With PBEsol, we obtain for a (0001) slab of hexagonal CsMo3S3 [P63/m] (11.0 Å thick film) a surface energy of 1.0 J/m2.